DFT results

- Ir2Si-terminated MnP-type IrSi(101) / 7 atomic planes of N-terminated rock-salt TiN(111) / Ir2Si-terminated MnP-type IrSi(101) junction, listed from the bottom up, matched at 4:14:4 surface cells, strained by up to 1.5%, each crystal's close-packed rows turned from the last one's by 9° then 9°, the two leads aligned: PBEsol+SOC + Landauer transport (remark: the same calculation in r2SCAN missed its lab check on sharp joins of pure metals; an idealized interface; may not be converged) ASR (area-specific resistance) 10.2 fΩ m², 1 − T̄ (T̄ = mean electron transmission probability) 71.7 %, Landauer conductance divided by cross-sectional area 0.07051 ×10¹⁵ S/m²
- Σ53 (720)[001] symmetric tilt grain boundary in fcc Al: LAK + Landauer transport (remark: the same calculation in r2SCAN missed its lab check) ASR (area-specific resistance) 0.332 fΩ m², 1 − T̄ (T̄ = mean electron transmission probability) 31.9 %, Landauer conductance divided by cross-sectional area 0.9623 ×10¹⁵ S/m²
- the Σ51 (551)[1-10] symmetric tilt grain boundary in CsCl-type NiAl: r2SCAN + Landauer transport (remark: this method missed its lab check on pure metals' clean boundaries; may depend on the cell's size) ASR (area-specific resistance) 0.467 fΩ m², 1 − T̄ (T̄ = mean electron transmission probability) 32.7 %, Landauer conductance divided by cross-sectional area 0.6993 ×10¹⁵ S/m²
- the Σ7 (321)[-111] symmetric tilt grain boundary in bcc W: PBEsol + Landauer transport (remark: the same calculation in r2SCAN missed its lab check) ASR (area-specific resistance) 1.09 fΩ m², 1 − T̄ (T̄ = mean electron transmission probability) 49.9 %, Landauer conductance divided by cross-sectional area 0.4579 ×10¹⁵ S/m²
- Σ33 (714)[11-2] symmetric tilt grain boundary in CsCl-type IrAl: PBEsol+SOC + Landauer transport (remark: the same calculation in r2SCAN missed its lab check on pure metals' clean boundaries; may not be converged) ASR (area-specific resistance) 7.96 fΩ m², 1 − T̄ (T̄ = mean electron transmission probability) 71.1 %, Landauer conductance divided by cross-sectional area 0.08937 ×10¹⁵ S/m²
- Σ67 (972)[-111] symmetric tilt grain boundary in fcc Cu: r2SCAN + Landauer transport (remark: this method missed its lab check) ASR (area-specific resistance) 0.130 fΩ m², 1 − T̄ (T̄ = mean electron transmission probability) 13.1 %, Landauer conductance divided by cross-sectional area 1.009 ×10¹⁵ S/m²
- the Σ51 (551)[1-10] symmetric tilt grain boundary in fluorite NiSi2: LAK + Landauer transport (remark: the same calculation in r2SCAN missed its lab check on pure metals' clean boundaries) ASR (area-specific resistance) 2.12 fΩ m², 1 − T̄ (T̄ = mean electron transmission probability) 52.8 %, Landauer conductance divided by cross-sectional area 0.2494 ×10¹⁵ S/m²
- the asymmetric 43.2° grain boundary (5 -8 4)/(-10 -2 1) (Σ35) in fcc Rh: r2SCAN + Landauer transport (remark: this method missed its lab check) ASR (area-specific resistance) 0.433 fΩ m², mean electron reflection probability for incidence from the (5 -8 4) grain 49.2 %, mean electron reflection probability for incidence from the (-10 -2 1) grain 51.1 %, Landauer conductance divided by cross-sectional area 1.159 ×10¹⁵ S/m²
- hcp Ru(0001) / fluorite PtAl2(110) junction, listed from the bottom up, matched at 15:4 surface cells, strained by up to 1.5%, close-packed rows parallel: LAK + Landauer transport (remark: the same calculation in r2SCAN missed its lab check on sharp joins of pure metals; an idealized interface; a lower structure may exist) ASR (area-specific resistance) 1.56 fΩ m², average probability that an electron coming from the lower Ru is reflected 75.2 %, averaged electron reflection probability from the overlying PtAl2 side 54.6 %, Landauer conductance divided by cross-sectional area 0.4157 ×10¹⁵ S/m²
- interface of hexagonal close-packed ruthenium (0001) with face-centered cubic rhodium (111), listed from the bottom up, strained by up to 0.3%, each crystal's close-packed rows turned from the last one's by 22°: r2SCAN + Landauer transport (remark: this method missed its lab check; an idealized interface; it has moments that may be an artifact) ASR (area-specific resistance) 0.557 fΩ m², average probability that an electron coming from the lower Ru is reflected 45.2 %, mean probability of electron backscattering into the upper Rh for incidence from that side 57.9 %, Landauer conductance divided by cross-sectional area 0.9257 ×10¹⁵ S/m²
- C11b WSi2(110) homojunction with an interfacial oxygen coverage of 7.1 atoms/nm², listed from the bottom up, close-packed rows parallel: PBEsol+SOC + Landauer transport (remark: the same calculation in r2SCAN missed its lab check on sharp joins of pure metals; an idealized interface; sensitive to the cell, as the crystal has few channels; may not be converged; a lower structure may exist) ASR (area-specific resistance) 11.1 fΩ m², 1 − T̄ (T̄ = mean electron transmission probability) 59.5 %, Landauer conductance divided by cross-sectional area 0.05383 ×10¹⁵ S/m²
- (110) bcc Mo/(111) fcc Cu junction incorporating 15.5 interfacial O atoms per nm² of contact area, listed from the bottom up, matched at 11:14 surface cells, strained by up to 1.7%, each crystal's close-packed rows turned from the last one's by 4°: PBEsol + Landauer transport (remark: the same calculation in r2SCAN missed its lab check on sharp joins of pure metals; an idealized interface) ASR (area-specific resistance) 6.15 fΩ m², average probability that an electron coming from the lower Mo is reflected 88.1 %, mean probability of electron backscattering into the upper Cu for incidence from that side 87.2 %, Landauer conductance divided by cross-sectional area 0.1425 ×10¹⁵ S/m²
- asymmetric 33.6° grain boundary (-2 -13 5)/(-3 -3 2) (Σ33) in fcc Ag: LAK + Landauer transport (remark: the same calculation in r2SCAN missed its lab check) ASR (area-specific resistance) 0.177 fΩ m², mean electron reflection probability for incidence from the (-2 -13 5) grain 13.8 %, mean electron reflection probability for incidence from the (-3 -3 2) grain 13.2 %, Landauer conductance divided by cross-sectional area 0.7591 ×10¹⁵ S/m²
- the Σ29 (423)[11-2] symmetric tilt grain boundary in bcc Ta: LAK + Landauer transport (remark: the same calculation in r2SCAN missed its lab check) ASR (area-specific resistance) 0.753 fΩ m², 1 − T̄ (T̄ = mean electron transmission probability) 55.2 %, Landauer conductance divided by cross-sectional area 0.7335 ×10¹⁵ S/m²
- the Σ51 (551)[1-10] symmetric tilt grain boundary in rock-salt TiC: PBEsol + Landauer transport (remark: the same calculation in r2SCAN missed its lab check on pure metals' clean boundaries) ASR (area-specific resistance) 8.52 fΩ m², 1 − T̄ (T̄ = mean electron transmission probability) 73.2 %, Landauer conductance divided by cross-sectional area 0.08594 ×10¹⁵ S/m²
- Σ3 asymmetric tilt grain boundary with (22-1) and (001) boundary planes about the [1-10] axis in CsCl-type RuAl: LAK + Landauer transport (remark: the same calculation in r2SCAN missed its lab check on pure metals' clean boundaries) ASR (area-specific resistance) 1.91 fΩ m², mean electron reflection probability for incidence from the (22-1) grain 72.8 %, mean electron reflection probability for incidence from the (001) grain 70.2 %, Landauer conductance divided by cross-sectional area 0.3743 ×10¹⁵ S/m²